{"formula": "Ti2CrTa3C6", "sg": "P-1", "case": "N substituting for C (next to 2 Cr, 3 Ta and 1 Ti), 1 in 12", "xc": "DFT-HSE06", "density of states within about 0.4 eV of the Fermi energy [states/eV per atom]": 0.206, "spin polarization near EF [%]": -7.74, "total magnetic moment per cell [μB]": 4.805, "maximum local spin moment [μB]": 2.390}
{"formula": "Sc5ZrAu4", "sg": "P4/mmm", "case": "substitutional Ag on the Au site (site 2 of 2), 1 of 16 replaced", "xc": "r2SCAN+D3(BJ)", "density of states within about 0.4 eV of the Fermi energy [states/eV per atom]": 0.831}
{"formula": "Zr5TaCoGa2", "sg": "Cm", "case": "two solute atoms near each other", "xc": "r2SCAN+SOC", "density of states within about 0.4 eV of the Fermi energy [states/eV per atom]": 0.911}
{"formula": "Ag3O", "sg": "P-31m", "xc": "DFT-PBEsol", "density of states within about 0.4 eV of the Fermi energy [states/eV per atom]": 0.223}
{"formula": "tI32-BaGe3", "xc": "DFT-PBEsol", "density of states within about 0.4 eV of the Fermi energy [states/eV per atom]": 0.401}
{"formula": "Mg2Pd5Au5", "sg": "C2/m", "case": "neutral missing Au atom (next to 2 Au, 4 Mg and 6 Pd), 36 atoms per supercell", "xc": "TASK", "density of states within about 0.4 eV of the Fermi energy [states/eV per atom]": 0.330}
{"formula": "W3Mo4", "sg": "I4/mmm", "xc": "HISS", "density of states within about 0.4 eV of the Fermi energy [states/eV per atom]": 0.356}
{"formula": "Zr2MoB6", "sg": "P6/mmm", "case": "substitutional Ti on the Zr site, 1 of 12 replaced", "xc": "DFT-HSE06", "density of states within about 0.4 eV of the Fermi energy [states/eV per atom]": 0.248, "spin polarization near EF [%]": 0.98, "maximum local spin moment [μB]": 0.569}